DFT results

| formula | symmetry | system | theory | average DOS within approximately ±0.2 eV of the Fermi level [states/eV per atom] | spin polarization P close to the Fermi level [%] | largest local magnetic moment (spin contribution) [μB] |
|---|---|---|---|---|---|---|
| Ni$_5$Co$_2$Sn | #139 | pressurized to 5 GPa | DFT (PBEsol) | 0.997 | -50.06 | 1.679 |